Simulation summary

Zr₄AsSeS₄ in Cm by optB86b-vdW (remark: doubtful: it includes the strain energy of another functional's geometry) => energy of mixing from Zr4AsSe5 and Zr4AsS5 in the C2/m structure -7.484 meV/atom
Ti₆Sn₂O in Fm3̄m, (111) face, 4.8 Å thick by r2SCAN meta-GGA => theoretical band gap 0.00 eV
LaPdAs in P6₃/mmc by BEEF-vdW (remark: doubtful: the average over energy may be far from the value at the Fermi level itself, and can even change the other way) => density of states within about 0.4 eV of the Fermi level 0.487 states/eV per atom
Ca₃AuAl₃Ge₂ in P31m, neutral Ge_Ca, simulation box of 27 atoms by v2-sregTM => density of states within about 0.4 eV of the Fermi level 0.217 states/eV per atom
YRuPdSi2 in I-4m2, Ga substituting for Si, 1 in 10 by r2SCAN+SOC => density of states within about 0.4 eV of the Fermi level 0.416 states/eV per atom
IrRh4 in I4/m, (110) surface, 12.7 Å film by r2SCAN+D3(BJ)-ATM => work function 4.57 eV
Zr₄InC₂Se in P6̄m2, neutral V_Zr (site 1 of 2), 32-atom simulation cell, with respect to the elemental phases by DFT (PBEsol) => defect formation energy 5.00 eV
Cd₇Se₅Te₂ in R3m, neutral Cd_Te (site 2 of 2), simulation box of 42 atoms by HSE06 hybrid DFT => theoretical widest gap near the Fermi level 0.701 eV, theoretical gap between filled and empty levels 0.701 eV
Fe₂Pd₈Au in C2/m by DFT (PBEsol) => longitudinal speed of sound in a polycrystal 4.822 km/s, transverse speed of sound in a polycrystal 2.343 km/s, elastic Debye temperature 322.3 K
Fe₄As₄TeSe₃ in P1 by PET-OMat-S (machine-learned potential) => transverse speed of sound in a polycrystal 3.423 km/s, elastic Debye temperature 442.8 K
Rh2O3(II)-type Ga₂O₃ by DFT-LDA (remark: doubtful: it includes the strain energy of another functional's geometry) => energy of formation -2.20 eV per atom [experiment: Ga2O3 (C2/m): formation enthalpy = -261 kcal/mol (298 K)]
La₃Cr₂N₆ in I4/mmm, (101) face, 3.7 Å thick by DFT (PBEsol) (remark: doubtful) => largest spin moment on one atom 1.173 μB
HgZn₂O₃ in Fdd2, Cd_Zn (site 1 of 3), site fraction 1/8 by PBEsol0 (remark: doubtful: the step to a band edge, which was taken from another method's bands, may not hold here) => theoretical widest gap near the Fermi level 1.311 eV, theoretical gap between filled and empty levels 1.311 eV
La₂Pd₂O₅ in P4₂/m, (110) face, 9.4 Å thick by HSE06 hybrid DFT => mean distance to the nearest neighbour 2.121 Å, distance between the film's outermost nuclei 8.165 Å, shortest distance between two atoms 1.995 Å
TiCoSi in P6̄2m, Mg_Ti, doped with 16.7% magnesium by WC => density of states within about 0.4 eV of the Fermi level 0.681 states/eV per atom
Mg₃Y₃PdCuAl in P3, neutral Pd_Mg, simulation box of 27 atoms by r2SCAN meta-GGA => density of states within about 0.4 eV of the Fermi level 0.697 states/eV per atom
TaCl₃Br in Immm, neutral V_Cl (1-fold site), simulation box of 30 atoms by HSE06+D3(BJ) => theoretical widest gap near the Fermi level 1.286 eV, theoretical gap between filled and empty levels 0.866 eV, net spin moment of the cell 1 μB, largest spin moment on one atom 0.357 μB
RbAlS₂ in C2, neutral V_Rb, simulation box of 32 atoms by HSE06 hybrid DFT (remark: doubtful) => net spin moment of the cell 1 μB
FeCu₂Al₄ in Fmmm by r2SCAN meta-GGA => volume 13.7 Å³ per atom
Ti₉VSi₆ in P312, neutral Tiᵢ, simulation box of 32 atoms by HSE12s => density of states within about 0.4 eV of the Fermi level 0.464 states/eV per atom
marcasite-type OsTe₂, (010) face, 16.0 Å thick by HSE06 hybrid DFT => ionization potential 5.01 eV
Hf₄SbAs₂P in P6̄m2, (112̄0) face, 3.8 Å thick by r2SCAN meta-GGA => density of states within about 0.2 eV of the Fermi level 0.478 states/eV per atom
AgAlS2 in P3m1, Bi substituting for Ag, 1 in 9 by GW (G0W0 from r2SCAN) => theoretical gap between filled and empty levels 0.734 eV
Ga2Al3 in R-3m, (10-11) surface, 10.0 Å film by r2SCAN+SOC (remark: doubtful: it includes the strain energy of another functional's geometry) => surface energy 0.75 J/m²